SCAN+rVV10 predicts that Cl4Na2Sn (#65) has an average volume per atom of 25.4 Å³/atom.
r2SCAN meta-GGA predicts that Pd5Ni4 (Immm) (-1% uniaxial strain along [100]) has an average volume per atom of 13.3 Å³/atom.